Calculated properties

AM05 gives Cd2Ge2PAs3 (C2) (remark: doubtful: it includes the strain energy of another functional's geometry) a formation enthalpy of -0.06 eV atom⁻¹.